Calculations on Si-N bond breaking by H2O (H2SO4-assisted, aqueous, Si3N4 cluster model SiF3-NHSiH3) (with 3 extra water molecules treated explicitly, 1 mol L⁻¹ preassembled etchant, via an associative pathway) with ωB97M-V/SMD//B3LYP-D4 (remark: this method missed its lab check; no saddle was found, so a constrained structure stands in for it) yield an electronic energy of the sixth transition state relative to the separated reactants (Si-N breaks) of -38.6 kJ/mol.